First-principles data

## N vacancy close to the interface between SiO2 and the underlying Si3N4, 0.7 Å into the amorphous Si3N4 from interface 1
HISS results
remark: one site in one model; shallow levels aren't counted; the defect moves or rebonds away from this site
stable defect charge at EF − EV = 0, with EV that of a-Si3N4: 1 e
stable charge state at the CBM of amorphous Si3N4: -1 e

## the aqueous reaction HF + In(NH2)2(NH3)(NHIn(NH2)2(NH3)) → InF(NH2)2(NH3) + In(NH2)3(NH3), undissociated molecules at 1 mol/L in pure water, no explicit solvent
ωB97M-V/SMD//B3LYP-D4 results
remark: checked against only a few measurements; the continuum hydrates HF too weakly
ΔG of reaction (25 °C): -76.1 kJ mol⁻¹
ΔE_rxn (electronic): -57.0 kJ mol⁻¹

## α-cristobalite SiO2(101) with 4.9 single silanols per nm², reaction O-SiHCl2* + H2O2 → O-SiCl2(OH)* + H2O (oxidant's insertion; following O-H* + SiHCl3 → O-SiHCl2* + HCl; the grafted Si is bonded to one O of the surface), 1.63 nm² cell
r²SCAN+rVV10 results
E_HOMO − E_vac of the slab before the reaction step: -8.08 eV
pre-reaction slab LUMO (vs. vacuum): -1.37 eV
top of the slab's occupied states referenced to vacuum after the step once any gaseous product has left: -8.36 eV
energy of the slab's lowest unoccupied state relative to the vacuum level after reaction and removal of any gas-phase product: -1.69 eV

## the reaction Ru(EtCp)2(g) + Al(C2H5)3(g) → RuAl(s) + 7/2 CH3CCH(g) + 19/4 C2H4(g)
CCSD(T) with measured sublimation enthalpies and rev-vdW-DF2's formation energy of the solid results
reaction enthalpy ΔH at T = 298 K: 7.70 eV